Simulation summary

* O vacancy with 2 N in place of 2 O beside it near the interface of amorphous Al2O3 on bixbyite In2O3(001), 0.0 Å into the bixbyite In2O3 from interface 1: TASK (remark: one site in one model; a metastable level in HSE06; the defect moves or rebonds away from this site; includes a wider rearrangement of the stack; the same calculation in HSE06 missed its lab check) +2/+1 transition level above the VBM of bixbyite In2O3 2.25 eV, +1/0 transition level above the VBM of bixbyite In2O3 0.96 eV